Computed values

La<sub>2</sub>YbNi<sub>2</sub> (space group Cmmm); DFT-r2SCAN; cell volume per atom 25.4 A^3/atom
LuAl<sub>2</sub>Si<sub>2</sub> (space group P-3m1); DFT-PBEsol; room-temperature resistivity 12.0 μΩ-cm
ZnAu2O4 (space group I41/a); DFT-HSE06; computed smallest valence-to-conduction band separation at the same k-point 2.82 eV
NbSiP (space group P4/nmm); PBEsol, Reuss's bound at 300 K; B<sub>R</sub> (300 K, PBEsol) 176 GPa
Li<sub>5</sub>Ge<sub>2</sub> (space group R-3m); DFT-r2SCAN; computed band gap 0.00 eV
CaCo2Ga9 (space group P6/mmm); DFT-r2SCAN; density 6.50 g/cm3; decomposition energy (negative if stable) 14 meV atom⁻¹; energy of cohesion 3.37 eV/atom; DOS at E<sub>F</sub> 0.15 per eV per atom
Pb(SCN)Cl (space group P-1); DFT-HSE06; computed band gap 3.57 eV
ReAlSi (space group P4/nmm); DFT (LDA); TD-DFT optical penetration depth δ<sub>p</sub> at λ = 30.4 nm 72.8 nm; TD-DFT optical penetration depth δ<sub>p</sub> at λ = 58.4 nm 12.6 nm; reflectance at a wavelength of 30.4 nm from time-dependent density functional theory 0.28 %; reflectance at a wavelength of 58.4 nm from time-dependent density functional theory 32.4 %
zinc-blende CdS (space group F-43m); r²SCAN, averaged at 300 K; ⟨m<sub>h</sub>*⟩ 0.88 mₑ [measured: CdS (P63mc): hole mass = 0.8 m_e (density-of-states)]
Ba<sub>2</sub>B<sub>3</sub>S<sub>6</sub>Cl (space group R32); DFT-HSE06; E<sub>form</sub> -1.29 eV/atom
LiCoNbSe<sub>4</sub> (space group P3m1); DFT-r2SCAN; density 5.87 g/cm3; decomposition energy (negative if stable) 52 meV atom⁻¹; energy of cohesion 4.08 eV/atom; DOS at E<sub>F</sub> 0.47 per eV per atom
TlCuThSe3 (space group Cmcm); r²SCAN+rVV10; ε(0) 18.6
ZrCu2Be3 (space group P6/mmm); r²SCAN, harmonic; lowest optical phonon frequency ω<sub>opt</sub>(Γ) in r2SCAN (< 0 if imaginary) 176 cm⁻¹; r2SCAN wavenumber of the highest optical mode at Γ excluding the non-analytical term 584 cm⁻¹; min. cell-doubling phonon freq. (r2SCAN, imaginary as negative) 85 cm⁻¹; largest imaginary phonon frequency (r2SCAN, given as negative, 0 if none) 0 cm⁻¹; maximum phonon frequency (r2SCAN) 622 cm⁻¹; r²SCAN mean phonon frequency 311 cm⁻¹
MgPtB<sub>2</sub>O<sub>6</sub> (space group R-3), temperature: 300, grain: 20; Boltzmann equation in PET-MAD (on a structure that the potential relaxed and DFT didn't); isotropic average of the lattice thermal conductivity κ<sub>l</sub> at 300 K from MLP-based BTE calculations 23.20 W/(m·K); MLIP-BTE lattice thermal conductivity κ<sub>L</sub> in the best-conducting direction at 300 K 28.20 W/(m·K); lattice thermal conductivity along the least conductive direction at 300 K (BTE, machine-learned potential) 13 W/(m·K); κ<sub>L</sub> anisotropy (max/min) at 300 K from the phonon BTE with an ML potential 2.17; κ<sub>L</sub>,avg (300 K, isotopically pure, BTE, MLIP) 23.70 W/(m·K); mean relative phonon linewidth at 300 K (BTE, machine-learning potential) 0.7 %
Ca<sub>2</sub>Cu<sub>2</sub>I (space group P6<sub>3</sub>/mmc); DFT-r2SCAN; density 4.30 g/cm3; decomposition energy (negative if stable) -9 meV atom⁻¹; energy of cohesion 3.29 eV/atom; DOS at E<sub>F</sub> 0.41 per eV per atom
YZrB<sub>4</sub> (space group P6/mmm); DFT-r2SCAN; density 5.55 g/cm3; decomposition energy (negative if stable) -6 meV atom⁻¹; energy of cohesion 6.61 eV/atom; DOS at E<sub>F</sub> 0.23 per eV per atom
AlPBr<sub>4</sub>Cl<sub>4</sub> (space group F-43m); r²SCAN+D4; density 2.62 g/cm3; decomposition energy (negative if stable) 40 meV atom⁻¹
AgIn2SbBr6 (space group Fm-3m); r²SCAN+rVV10; conduction-band density of states effective mass 0.74 mₑ; electron effective mass in the lightest direction 0.29 mₑ; m*<sub>e</sub> along the heaviest axis 0.29 mₑ; energy of the next band above the CBM at the same k-point, relative to the CBM 1.09 eV; m*<sub>DOS</sub>,h 0.96 mₑ; m<sub>h</sub>* along the lightest direction 0.38 mₑ
Zn<sub>2</sub>(HPO<sub>3</sub>)<sub>2</sub>·5H<sub>2</sub>O (space group P-1); HSE06, on the structure from r²SCAN, of the electrons alone, at long wavelengths; HSE06 birefringence 0.020; n (HSE06) 1.511
ZrNbTe<sub>2</sub> (space group P-6m2); r²SCAN+rVV10; computed band gap 0.00 eV
BaMgSi (space group Pnma); r²SCAN+rVV10; conduction-band density of states effective mass 0.91 mₑ; electron effective mass in the lightest direction 0.43 mₑ; m*<sub>e</sub> along the heaviest axis 0.80 mₑ; energy of the next band above the CBM at the same k-point, relative to the CBM 0.38 eV; m*<sub>DOS</sub>,h 1.78 mₑ; m<sub>h</sub>* along the lightest direction 0.32 mₑ
SrCuBi (space group P6<sub>3</sub>/mmc); DFT-HSE06; cell volume per atom 27.9 A^3/atom
Ca<sub>2</sub>SBr<sub>2</sub> (space group R-3m); r²SCAN+rVV10; computed band gap 3.87 eV
Cs<sub>2</sub>MoSe<sub>4</sub> (space group Pnma); r²SCAN+rVV10; total magnetic moment per atom 0.00 μB per atom
Y2RuCl2 (space group #166); r²SCAN+rVV10 (remark: the magnetic order is undecided); total magnetic moment per atom 0.09 μB per atom
Na3HoCl6 (space group #146); DFT-r2SCAN; electronic part of the relative permittivity (ε<sub>el</sub>) 2.55; lowest zone-centre optical mode frequency 78 cm⁻¹; highest phonon frequency at Γ with the non-analytical term correction 280 cm⁻¹; mean wavenumber of the polar vibrational modes 138 cm⁻¹
Sr<sub>2</sub>CoH<sub>4</sub> (space group I4/mmm); DFT-r2SCAN; computed band gap 0.00 eV
Cs<sub>2</sub>PbSnBr<sub>6</sub> (space group Fm-3m); r²SCAN+rVV10; E<sub>form</sub> -1.40 eV/atom
Cs3Ga3As4O12 (space group P-43m); r²SCAN+rVV10; computed band gap 3.64 eV
BaBePb<sub>3</sub> (space group Pm-3m); DFT-r2SCAN; solar absorptance α<sub>s</sub> (flat surface) 25 %; −Re(ε)/Im(ε) at a wavelength of 532 nm 1.02; reflectance R at λ = 532 nm 70 %; daylight transmittance at a film thickness of 10 nm 27 %; 532 nm reflectivity contrast between light polarizations 0 points
MgTl<sub>3</sub> (space group Pm-3m); anisotropic Eliashberg theory in PBEsol; superconducting transition temperature from anisotropic Eliashberg theory 3.3 K
ErBO<sub>3</sub> (space group R-3c); PBEsol, Reuss's bound at 300 K; B<sub>R</sub> (300 K, PBEsol) 146 GPa